| Formula | Symmetry | Method | States at the Fermi level [per eV per atom] |
|---|---|---|---|
| hexagonal Y₃Mg₃CuAuZn | P6̄ | DFT-r2SCAN | 0.82 |
| BaIn4 | P-1 | DFT-r2SCAN | 0.29 |
| Sb2Te | Cmcm | r2SCAN+rVV10 | 0.48 |
| monoclinic Ca₂RuOsO₆ | P2₁/m | DFT-r2SCAN | 0.11 |
| cubic Sr₃Ni₄Ge₄ | I4̄3m | DFT-r2SCAN | 0.39 |
| hexagonal PtAg₃ | P6̄m2 | DFT-r2SCAN | 0.33 |
| cubic Sr₂Ca₆Au | Fm3̄m | DFT-r2SCAN | 0.86 |
| tetragonal LaZnAs₂ | P4/nmm | DFT-r2SCAN | 0.30 |
| orthorhombic YMg₁₄Cu | Amm2 | DFT-r2SCAN | 0.42 |
| monoclinic Mn₅Si | C2/m | DFT-r2SCAN | 0.53 |
| beta-ThAs₂ | - | DFT-r2SCAN | 0.30 |
| monoclinic La₂Ir₂Ga₃ | C2/m | DFT-r2SCAN | 0.55 |
| rhombohedral Ca₄Zn₃Ga | R3̄m | DFT-r2SCAN | 0.65 |
| orthorhombic Sc₂B₃C₂ | Cmmm | DFT-r2SCAN | 0.28 |
| orthorhombic TbMnB₄ | Pbam | DFT-r2SCAN | 0.25 |
| monoclinic CuIrTeO₆ | C2/c | r2SCAN+U | 0.30 |
| tetragonal BaCu₆Sn₂ | P4/mmm | DFT-r2SCAN | 0.33 |
| orthorhombic SrNiAl₃ | Pnma | DFT-r2SCAN | 0.38 |
| rhombohedral Y₃Ir₇Zn₂ | R3̄m | DFT-r2SCAN | 0.64 |
| cubic Ni₂HfGa | Fm3̄m | DFT-r2SCAN | 0.68 |
| tetragonal Y₂TiPd₃Ga₄ | P4̄m2 | DFT-r2SCAN | 0.62 |
| rhombohedral Mg₄ZnTa₃N₈ | R3̄m | DFT-r2SCAN | 0.16 |
| tetragonal BiSn₄Te₅ | I4/m | r2SCAN+rVV10 | 0.47 |
| tetragonal Hf₂TiPd₉ | P4/mmm | DFT-r2SCAN | 0.16 |
| tetragonal Sr₂Zn₄InGe₃ | P4̄m2 | DFT-r2SCAN | 0.21 |
| rhombohedral Fe₄Co₈GaSi₃ | R3̄m | DFT-r2SCAN | 0.15 |
| monoclinic Nb₂Rh₂Pd | C2/m | DFT-r2SCAN | 0.81 |
| tetragonal Cu₄AgAu₃ | I4/mmm | DFT-r2SCAN | 0.28 |
| triclinic Pd₂Pt₂Cu₅ | P1̄ | DFT-r2SCAN | 0.41 |
| hexagonal YMg₄Au | P6̄2m | DFT-r2SCAN | 0.60 |
| orthorhombic Sr₃Zn₂ | Immm | DFT-r2SCAN | 0.93 |
| ZrCoIrAl | F-43m | DFT-r2SCAN | 0.29 |